With DFT (r2SCAN), we obtain for the (0001) surface of HoCo3Cu2 (P6/mmm) (ending in 3 Co over HoCu2) a work function of 4.68 eV.
Calculations on a (100)-oriented surface of FeKRb2F6 (Fm-3m) (half a layer of Rb termination above F) with r2SCAN+U yield a moment within spheres of topmost atoms (Fe) of 4.06 μB.
Calculations on a (100)-oriented surface of In2ZrSc (P4/mmm) (half a layer of In termination above ScZr) with DFT (r2SCAN) yield a work function of 4.15 eV.
With r2SCAN with HSE06 band edges, we obtain for a tin-for-arsenic substitution (Sn_As) in Ba3As2P4O16 (C2/c) (remark: further charges may be stable) an emission width at 300 K (electron capture at charge 0) of 0.83 eV.